crystal, space group, case, method, result
ordered Hf₀.₆Zr₀.₄C, C2/m, -, PBEsol, "near-Fermi-level density of states (DOS, window half-width ≈ 0.4 eV) 0.157 states/eV per atom"
WC-type VN(112̄0) surface, -, 6.9 Å thick layer, PBE, surface energy per unit area 3.20 J/m^2